Simulation summary

[HSE] Fe3(PO4)2(OH)2 (P21/c): theoretical E_gap = 1.83 eV
[r²SCAN] La2Ir3CuSb4 (P-4m2): Cu 3d orbital occupancy per atom = 9.7, band center ε_3d − EF of occupied Cu states = -3.24 eV, Sb 5s orbital occupancy per atom = 1.5, band center ε_5s − EF of occupied Sb states = -10.32 eV, Sb 5p orbital occupancy per atom = 3.4, band center ε_5p − EF of occupied Sb states = -4.08 eV
[HSE] Cs4KCr3Cl12 (I4/mmm): largest unsigned sphere-projected magnetic moment among chromium sites = 3.37 Bohr magnetons
[r²SCAN] CaRhGa4 (Cmcm): real part ε1 of the complex permittivity for 633 nm light = -10, imaginary part of the dielectric function at 633 nm = 22
[r2SCAN+rVV10] BaLaAgTe3 (Cmcm): stiffness coefficient c44 = 3.5 GPa, stiffness coefficient c55 = 21.1 GPa, stiffness coefficient c66 = 30.0 GPa
[r²SCAN] FeGaGe (Fddd): average Bader volume per Fe atom = 11.8 Å3, average Bader volume per Ga atom = 15.2 Å3, average Bader volume per Ge atom = 16.7 Å3
[r²SCAN] Au7Zn2Ga (C2/c): Ga quadrupolar coupling constant CQ (absolute value) = 15.0 MHz, highest pure quadrupole resonance frequency of gallium = 8.18 MHz
[r²SCAN] ScRuCu4 (F-43m): absorption cross section per particle volume (C_abs/V) for a small sphere immersed in water, 400 to 700 nm = 12 μm²/μm³, absorption cross section per particle volume (C_abs/V) for a small sphere immersed in water, 700 to 1350 nm = 2.9 μm²/μm³
[HSE] K2BaCdBiSb (Pmc21): theoretical smallest valence-to-conduction band separation at the same k-point = 0.43 eV, theoretical band gap with SOC = 0.05 eV, theoretical lowest direct bandgap including spin-orbit interaction = 0.05 eV
[r²SCAN] ScHfZrCu (P4mm): reflectance at 450 nm = 53 %, reflectance at 550 nm = 50 %, reflectance at 633 nm = 54 %, reflectance at 650 nm = 55 %
[r²SCAN] Ba4IrGa (C2/c): ⟨q_Bader⟩(Ba) = 0.96 e, ⟨q_Bader⟩(Ir) = -1.80 e, ⟨q_Bader⟩(Ga) = -2.03 e
[r²SCAN] Li(O2)4 (R-3m): stiffness coefficient c11 = 31.7 GPa, stiffness coefficient c12 = 11.8 GPa, stiffness coefficient c13 = 9.6 GPa, stiffness coefficient c33 = 52.5 GPa, stiffness coefficient c44 = 9.8 GPa, stiffness coefficient c14 = -0.2 GPa